Simulation summary

r2SCAN+U shifted to the HSE06 gap gives Ba₇Cr(BO₃)₆ in No. 2 a refractive index in the long-wavelength limit of 1.85, a high-frequency dielectric constant of 3.44, an index of refraction at 589 nm of 2.03, a long-wavelength refractive-index anisotropy of 0.159, a birefringence Δn at 589 nm of 0.618 and an optical absorption edge at 1 μm⁻¹ (direct transitions only) of 1.87 eV.
r2SCAN shifted to the HSE06 gap predicts that Rb2KTiOF5 in I4mm has a refractive index in the long-wavelength limit of 1.52, a high-frequency dielectric constant of 2.31, an index of refraction at 589 nm of 1.53, a long-wavelength refractive-index anisotropy of 0.110, a birefringence Δn at 589 nm of 0.120 and an Abbe's number of 58.